Computed values

Calculations on an O-vacancy center near the interface of a nitrided SiO2 gate dielectric on polar-oriented 4H-SiC (0.6 Å into the amorphous SiO2 from interface 2, the C face, (000-1), of 4H-SiC against nitrided SiO2, total charge +1, reaction: among the atoms of Si-H-C, a step that breaks C-H and forms C-Si and O-H) with HSE06 (remark: one path at one site in one model; a more direct path may be much lower; not checked against measurements) yield a forward barrier of 1.30 eV.